| compound | symmetry | case | theory | remark | result |
|---|---|---|---|---|---|
| YVAl6 | Cmcm | Amm2 atomic arrangement with 100% mixed pairs | GGA-PBEsol | - | DOS within ~0.4 eV of E_F 0.433 states/eV per atom; ΔE relative to the I4mm configuration 52.47 meV atom⁻¹ |
| YSc2N3 | C2/m | +0.75% [010] uniaxial strain | DFT-LDA | - | DOS within ~0.4 eV of E_F 0.045 states/eV per atom; strain energy E_s 0.703 meV atom⁻¹; uniaxial stress (tension positive) 2.680 GPa |
| TaTi2C2Si | P-6m2 | +1.6% [11-20] uniaxial strain, lateral dimensions fixed | AM05 | - | DOS within ~0.4 eV of E_F 0.361 states/eV per atom |
| Al8O8TeSe3 | C2/m | under 2.5 GPa | GGA-PBE | doubtful | DOS within ~0.4 eV of E_F 0.057 states/eV per atom |